Rh2Si (space group Pnma) ((010) top surface, current along [100], single crystal with fully diffuse surfaces) was studied in r²SCAN + a Boltzmann size-effect model (remark: not checked against measurements; its bulk resistivity comes from a calculation that missed its lab check), where its resistivity at 295 K for a film thickness of 5 nm equals 76.1 μΩ·cm, its resistivity at 295 K for a film thickness of 10 nm equals 68.0 μΩ·cm and its resistivity at 295 K for a film thickness of 20 nm equals 64.0 μΩ·cm.
AuCu3-type LaSn3 ((001)-oriented single crystal, current direction [100], completely diffuse boundary scattering at the surfaces) was studied in r²SCAN + a Boltzmann size-effect model (remark: not checked against measurements; its bulk resistivity comes from a calculation that missed its lab check; the lattice has imaginary phonons at 295 K in one or more functionals), where its resistivity at 295 K for a film thickness of 5 nm equals 37.0 μΩ·cm, its resistivity at 295 K for a film thickness of 10 nm equals 31.7 μΩ·cm and its resistivity at 295 K for a film thickness of 20 nm equals 29.1 μΩ·cm.
Within r²SCAN + a Boltzmann size-effect model, orthorhombic W2CoB2 (space group Immm) ((010)-oriented single crystal, current direction [100], completely diffuse boundary scattering at the surfaces) (remark: not checked against measurements; its bulk resistivity comes from a calculation that missed its lab check) is found to have a resistivity at 295 K for a film thickness of 5 nm of 30.3 μΩ·cm, a resistivity at 295 K for a film thickness of 10 nm of 24.1 μΩ·cm and a resistivity at 295 K for a film thickness of 20 nm of 20.9 μΩ·cm.
CaNiN (space group P42/mmc) ((100) top surface, current along [010], single crystal with fully diffuse surfaces) was studied in r²SCAN + a Boltzmann size-effect model (remark: not checked against measurements; its bulk resistivity comes from a calculation that missed its lab check), where its resistivity at 295 K for a film thickness of 5 nm equals 5.92 μΩ·cm, its resistivity at 295 K for a film thickness of 10 nm equals 4.33 μΩ·cm and its resistivity at 295 K for a film thickness of 20 nm equals 3.49 μΩ·cm.
Within r²SCAN + a Boltzmann size-effect model, B2 ScAl (space group Pm-3m) (single-crystalline, specularity parameter p = 0, average over crystal orientations) (remark: not checked against measurements; its bulk resistivity comes from a calculation that missed its lab check) is found to have a resistivity at 295 K for a film thickness of 5 nm of 32.3 μΩ·cm, a resistivity at 295 K for a film thickness of 10 nm of 23.7 μΩ·cm, a resistivity at 295 K for a film thickness of 20 nm of 19.0 μΩ·cm and a resistivity at 295 K for a film thickness of 50 nm of 16.1 μΩ·cm.
Within r²SCAN + a Boltzmann size-effect model, CrB-type YSi (space group Cmcm) ((010)-oriented single crystal, current direction [001], completely diffuse boundary scattering at the surfaces) (remark: not checked against measurements; its bulk resistivity comes from a calculation that missed its lab check) is found to have a resistivity at 295 K for a film thickness of 5 nm of 17.2 μΩ·cm, a resistivity at 295 K for a film thickness of 10 nm of 14.5 μΩ·cm and a resistivity at 295 K for a film thickness of 20 nm of 13.0 μΩ·cm.
Within r²SCAN + a Boltzmann size-effect model, RuSb (space group Pnma) ((100) top surface, current along [010], single crystal with fully diffuse surfaces) (remark: not checked against measurements; its bulk resistivity comes from a calculation that missed its lab check) is found to have a resistivity at 295 K for a film thickness of 5 nm of 40.9 μΩ·cm, a resistivity at 295 K for a film thickness of 10 nm of 38.1 μΩ·cm and a resistivity at 295 K for a film thickness of 20 nm of 36.8 μΩ·cm.
cubic Rh (space group Fm-3m) (single-crystalline, specularity parameter p = 0, average over crystal orientations) was studied in PBEsol + a Boltzmann size-effect model, where its resistivity at 295 K for a film thickness of 5 nm equals 7.19 μΩ·cm, its resistivity at 295 K for a film thickness of 10 nm equals 5.65 μΩ·cm, its resistivity at 295 K for a film thickness of 20 nm equals 4.84 μΩ·cm and its resistivity at 295 K for a film thickness of 50 nm equals 4.37 μΩ·cm.
Within r²SCAN + a Boltzmann size-effect model, stage-1 LiC6 ((10-10)-oriented single crystal, current direction [0001], completely diffuse boundary scattering at the surfaces) (remark: not checked against measurements; its bulk resistivity comes from a calculation that missed its lab check) is found to have a resistivity at 295 K for a film thickness of 5 nm of 64.1 μΩ·cm, a resistivity at 295 K for a film thickness of 10 nm of 43.3 μΩ·cm and a resistivity at 295 K for a film thickness of 20 nm of 30.7 μΩ·cm.
cubic Li2PtIn (space group F-43m) (single-crystalline, specularity parameter p = 0, average over crystal orientations) was studied in RPBE + a Boltzmann size-effect model (remark: not checked against measurements; its bulk resistivity comes from a calculation that missed its lab check), where its resistivity at 295 K for a film thickness of 5 nm equals 19.8 μΩ·cm, its resistivity at 295 K for a film thickness of 10 nm equals 15.3 μΩ·cm, its resistivity at 295 K for a film thickness of 20 nm equals 12.8 μΩ·cm and its resistivity at 295 K for a film thickness of 50 nm equals 11.4 μΩ·cm.
CrB-type HfAl ((101)-oriented single crystal, current direction [10-1], completely diffuse boundary scattering at the surfaces) was studied in r²SCAN + a Boltzmann size-effect model (remark: not checked against measurements; its bulk resistivity comes from a calculation that missed its lab check), where its resistivity at 295 K for a film thickness of 5 nm equals 51.3 μΩ·cm, its resistivity at 295 K for a film thickness of 10 nm equals 39.5 μΩ·cm and its resistivity at 295 K for a film thickness of 20 nm equals 33.5 μΩ·cm.
Within r²SCAN + a Boltzmann size-effect model, fluorite-type CoSi2 (space group Fm-3m) ((111) top surface, current in that plane and perpendicular to [10-1], single crystal with fully diffuse surfaces) (remark: not checked against measurements; its bulk resistivity comes from a calculation that missed its lab check) is found to have a resistivity at 295 K for a film thickness of 5 nm of 19.0 μΩ·cm, a resistivity at 295 K for a film thickness of 10 nm of 13.8 μΩ·cm and a resistivity at 295 K for a film thickness of 20 nm of 11.1 μΩ·cm.
Within r²SCAN + a Boltzmann size-effect model, orthorhombic Ca2MgPt2 (space group Immm) ((010) single crystal, in-plane transport perpendicular to [100], fully diffuse surface scattering (p = 0)) (remark: not checked against measurements; its bulk resistivity comes from a calculation that missed its lab check) is found to have a resistivity at 295 K for a film thickness of 5 nm of 29.4 μΩ·cm, a resistivity at 295 K for a film thickness of 10 nm of 20.8 μΩ·cm and a resistivity at 295 K for a film thickness of 20 nm of 16.3 μΩ·cm.
Within PBEsol + a Boltzmann size-effect model, AlB2-type TaB2 (single-crystalline, specularity parameter p = 0, average over crystal orientations) (remark: not checked against measurements; its bulk resistivity comes from a calculation that missed its lab check) is found to have a resistivity at 295 K for a film thickness of 5 nm of 14.9 μΩ·cm, a resistivity at 295 K for a film thickness of 10 nm of 12.0 μΩ·cm, a resistivity at 295 K for a film thickness of 20 nm of 10.6 μΩ·cm and a resistivity at 295 K for a film thickness of 50 nm of 9.74 μΩ·cm.
Heusler LiAg2In ((110) single crystal, in-plane transport perpendicular to [1-10], fully diffuse surface scattering (p = 0)) was studied in r²SCAN + a Boltzmann size-effect model (remark: not checked against measurements; its bulk resistivity comes from a calculation that missed its lab check), where its resistivity at 295 K for a film thickness of 5 nm equals 14.7 μΩ·cm, its resistivity at 295 K for a film thickness of 10 nm equals 11.4 μΩ·cm and its resistivity at 295 K for a film thickness of 20 nm equals 9.49 μΩ·cm.
Within r²SCAN + a Boltzmann size-effect model, cubic TiC ((111) single crystal, in-plane transport perpendicular to [10-1], fully diffuse surface scattering (p = 0)) (remark: not checked against measurements; its bulk resistivity comes from a calculation that missed its lab check) is found to have a resistivity at 295 K for a film thickness of 5 nm of 36.5 μΩ·cm, a resistivity at 295 K for a film thickness of 10 nm of 24.7 μΩ·cm and a resistivity at 295 K for a film thickness of 20 nm of 18.1 μΩ·cm.